Computed values

Compound & Symmetry & Method & Bulk modulus B [GPa] \\
\hline
cubic Ag6Ge4Si6P12S & I-43m & DFT-r2SCAN & 76 \\